Simulation summary

Formula; Symmetry; Functional; Result
LuBaCsI6; R3; PBE; volume 54.8 Å³/atom
Ga2Ru2Ac; I4/mmm; PBEsol; net moment 0.00 μB/atom